{"compound": "Ge-for-N substitution in a suspended h-BN monolayer", "method": "hybrid DFT (HSE06)", "remark": "such values missed their lab check", "trap level Et − Ev (0/+1) [eV]": 0.78, "Fermi-level position of the +1/0 charge-state transition, with the vacuum level as zero [eV]": -5.79, "trap level Et − Ev (-1/0) [eV]": 3.23, "Fermi-level position of the 0/-1 charge-state transition, with the vacuum level as zero [eV]": -3.33}
{"compound": "diamond cubic Si", "space_group": "Fd-3m", "system": "Cu on Si's site, in its lowest form at each charge", "method": "DFT (r2SCAN)", "remark": "the spin is unsure", "trap level Et − Ev (-1/0) [eV]": 0.30, "pressure coefficient of the (0/-1) transition level relative to the valence band maximum [meV/GPa]": -5, "shift per unit pressure of the (0/-1) trap depth measured from the conduction band edge, EC − ET [meV/GPa]": -13, "experimental value": "Si (Fd-3m): defect level above the valence band = 0.49 eV (for Cu, deep acceptor)"}
{"compound": "Bi adatom on free-standing monolayer GaS", "method": "hybrid DFT (HSE06)", "remark": "a charge is only barely stable; such values missed their lab check", "trap level Et − Ev (-1/0) [eV]": 3.19, "trap depth Ec − Et (-1/0) [eV]": 0.05, "Fermi-level position of the 0/-1 charge-state transition, with the vacuum level as zero [eV]": -3.59}
{"compound": "F adatom on a freestanding 1T-phase HfS2 monolayer", "method": "r2SCAN+rVV10", "remark": "depends on the cell's size; the same atoms are lower as another defect; one charge is never the lowest in HSE06 (negative U); such values missed their lab check", "trap level Et − Ev (0/+1) [eV]": -0.16, "trap depth Ec − Et (0/+1) [eV]": 1.78, "Fermi-level position of the +1/0 charge-state transition, with the vacuum level as zero [eV]": -6.86}
{"compound": "interstitial oxygen in amorphous indium gallium zinc oxide (In:Ga:Zn = 2:1:2)", "system": "site relaxing to a peroxide at q = 0, with O–Ga = 1.98 Å and O–In = 2.24 Å on one O, O–Zn = 1.95 and 1.99 Å on the other", "method": "DFT (r2SCAN)", "remark": "a learned potential made the glass; not checked against measurements, and a related check on crystals missed; one site in one model", "trap level Et − Ev (-2/0) [eV]": 0.43}
{"compound": "amorphous La2O3 with one added Cu atom", "system": "lowest-energy site per supercell, averaged over supercells", "method": "r2SCAN+rVV10 on r2SCAN geometries", "remark": "not checked against measurements; a learned potential made the glass", "trap level Et − Ev (+1/+2) [eV]": 0.49}
{"compound": "wurtzite AlN", "system": "Fe on the Al site (Fe_Al)", "method": "hybrid DFT (HSE06)", "remark": "less sure for a partly filled d or f shell; the host's gap may be too narrow; this method missed its lab check", "trap level Et − Ev (0/+1) [eV]": 0.42, "trap depth Ec − Et (0/+1) [eV]": 5.18, "trap level Et − Ev (-1/0) [eV]": 3.34, "trap depth Ec − Et (-1/0) [eV]": 2.26, "experimental value": "AlN (P63mc): defect level above the valence band = 3 eV (for Fe, acceptor, (-/0), Al site, photoluminescence excitation spectroscopy)"}
{"compound": "O on an outer site of S in free-standing monolayer TiS3", "method": "rev-vdW-DF2", "remark": "an unsure charge correction; such values missed their lab check", "trap level Et − Ev (-2/0) [eV]": 0.96, "trap depth Ec − Et (-2/0) [eV]": -0.66, "Fermi-level position of the 0/-2 charge-state transition, with the vacuum level as zero [eV]": -4.62}
{"compound": "W on Se's site in free-standing monolayer 2H-WSe2", "method": "dielectric-dependent range-separated hybrid r2SCAN", "remark": "such values missed their lab check", "trap level Et − Ev (+1/+2) [eV]": -0.18, "trap depth Ec − Et (+1/+2) [eV]": 2.76, "Fermi-level position of the +2/+1 charge-state transition, with the vacuum level as zero [eV]": -5.95, "trap level Et − Ev (0/+1) [eV]": 0.96, "trap depth Ec − Et (0/+1) [eV]": 1.61, "Fermi-level position of the +1/0 charge-state transition, with the vacuum level as zero [eV]": -4.80}
{"compound": "monoclinic HfO2", "system": "F–Si complex (F_O–Si_Hf), global-minimum configuration found for each charge state", "method": "DFT (r2SCAN)", "remark": "not checked against measurements", "trap level Et − Ev (0/+1) [eV]": 3.89, "pressure coefficient of the (+1/0) transition level relative to the valence band maximum [meV/GPa]": 29, "shift per unit pressure of the (+1/0) trap depth measured from the conduction band edge, EC − ET [meV/GPa]": -23}
{"compound": "4H-SiC", "system": "N–F complex (N_C–F_i), global-minimum configuration found for each charge state", "method": "DFT (r2SCAN)", "remark": "the pair may not be bound; its two charges lie on unlike sites or axes; one charge would lose its carrier to a band; not checked against measurements", "trap level Et − Ev (0/+2) [eV]": -0.02, "pressure coefficient of the (+2/0) transition level relative to the valence band maximum [meV/GPa]": -4, "shift per unit pressure of the (+2/0) trap depth measured from the conduction band edge, EC − ET [meV/GPa]": 7}
{"compound": "Se-substitutional Br in freestanding ML 1T-PtSe2", "method": "r2SCAN+rVV10+SOC", "remark": "such values missed their lab check", "trap level Et − Ev (0/+1) [eV]": 0.56, "trap depth Ec − Et (0/+1) [eV]": 0.84, "Fermi-level position of the +1/0 charge-state transition, with the vacuum level as zero [eV]": -5.19, "trap level Et − Ev (-1/0) [eV]": 1.46, "trap depth Ec − Et (-1/0) [eV]": -0.06, "Fermi-level position of the 0/-1 charge-state transition, with the vacuum level as zero [eV]": -4.29}